Simulation summary

Formula & Symmetry & Method & Result \\
\hline
GaAlNAs & Pmm2 & DFT-PBE & density of states N(E) averaged over approximately E$_F$ ± 0.2 eV 0.155 states/eV per atom; mean Fermi velocity ⟨v$_F$⟩ 4.463 10⁵ m/s \\
ZrNi$_6$Ge$_3$Si$_3$ & P$\bar{6}$m2 & PET-OMat-S (machine-learned potential) & mean atomic volume 13 Å3/atom \\
TiSi$_2$O$_6$ & C222 & DFT-r2SCAN & formation energy per atom -3.1 eV/atom \\
lithium aluminum telluride (LiAlTe$_2$) & Amm2 & r²SCAN+D3(BJ)-ATM & mean Fermi velocity ⟨v$_F$⟩ 6.167 10⁵ m/s \\